Simulation summary

Hg4S3Te in No. 38 / BEEF-vdW / volume: 30 A^3/atom
Sn2Ge5C in No. 160 / HSE03 / volume: 22 A^3/atom
BaAuGa2Al in No. 119 / HSE06 hybrid DFT / calculated bandgap energy: 0.0 eV
BaSrSe2O6 in No. 148, +1.5% uniaxial strain along [1-100], other dimensions held / HSE06 hybrid DFT / calculated minimum vertical band gap: 5.897 eV
CaRh3InGe in No. 187 / PET-MAD-S 1.6 (machine-learned potential) (remark: without LO-TO splitting) / ω_max(Γ): 262 1/cm
MgZn2C3N6 in C2/m / r2SCAN meta-GGA / volume: 11 A^3/atom
HfPt2Au in No. 123 / HSE06 hybrid DFT / mean density of states in a window of roughly ±0.2 eV centred on E_F: 0.625 states/eV per atom / Fermi-surface average of v_F: 3.408 10⁵ m/s
YHOSe in No. 11 / r²SCAN+D3(BJ) / volume: 17 A^3/atom
In4P3As in P3m1 / HLE17 / calculated minimum vertical band gap: 0.571 eV
2H-tantalum ditelluride in No. 194 / rVV10 / lowest optical phonon frequency at Γ (imaginary shown as negative): 20.82 1/cm
Ba3SrCa4Sb4 in No. 38 / DFT (PBEsol) / formation energy from the elements: -1.0 eV/atom
Sc6SbAs2Se3 in No. 12 / HSE06 hybrid DFT / formation energy from the elements: -1.6 eV/atom
Rh3PtAl4 in No. 47 / PBEsol+DMFT / maximum PM-phase persistent d-shell moment: 0.044 μB / instantaneous d-shell moment (maximum over sites): 1.115 μB / quasiparticle mass enhancement 1/Z: 1.055
BaSr3CaO5 in No. 8 / vdW-DF3-opt2 (remark: doubtful: the cell and its end members may not have kept one structure) / mixing enthalpy with respect to I4/m Sr4CaO5 and I4/m Ba4CaO5: 20.51 meV per atom
SrV2O6 in C2/m, +2.4% biaxial strain in the (010) plane, other dimensions held / r²SCAN+D3(BJ) / low-frequency dielectric constant: 20
LaAuSi in No. 47 / DFT (PBEsol) (remark: without LO-TO splitting) / ω_max(Γ): 377 1/cm
CaAuZn3 in No. 107 / HSE06 hybrid DFT / volume: 20 A^3/atom
AgCaScF6 in No. 143 / HSE06 hybrid DFT / lowest optical phonon frequency at Γ (imaginary shown as negative): 12.57 1/cm
GeSn2 in No. 156, +1.5% uniaxial strain along [0001] / SevenNet-0 (machine-learned potential) / volume: 32 A^3/atom
HfPtSi in No. 216, -2% uniaxial strain along [001] / r2SCAN meta-GGA / E_strained − E_unstrained: 3.656 meV per atom / uniaxial stress (tension positive): -3.161 GPa
Mg2Y3In in No. 164 / r2SCAN meta-GGA / volume: 27 A^3/atom
Ba3HfTi2O9 in No. 164 / DFT (PBEsol) / bulk modulus B_0: 175 GPa
phosphonium bromide in No. 129, +4.5% shear strain between [100] and [001] / HSE06+D3 / average nearest-neighbor distance: 1.591 Å / shortest Br nearest-neighbour distance: 2.542 Å / longest Br–neighbour distance in the first coordination sphere: 2.717 Å
VFeRhPt in No. 47, +1% uniaxial strain along [001] / r2SCAN meta-GGA (remark: doubtful) / volume: 14 A^3/atom